DFT (LDA) gives the (100) surface of Ga2S3 (space group Imm2) (9.1 Å film) a surface energy of 0.6 J/m2.
PET-OMat-S (machine-learned potential) predicts that the Li2ClI(11-20) surface (space group R-3m, No. 166) (8.0-Å-thick slab) has a surface energy of 0.1 J/m2.
DFT-PBEsol predicts that the (110) surface of VNbC2 (space group P4/mmm) (8.7 Å film) (remark: doubtful: it includes the strain energy of another functional's geometry) has a surface energy of 1.5 J/m2.
DFT-PBE predicts that the wurtzite zinc sulfide(10-10) surface (16.4-Å-thick slab) (remark: doubtful: it includes the strain energy of another functional's geometry) has a surface energy of 0.4 J/m2.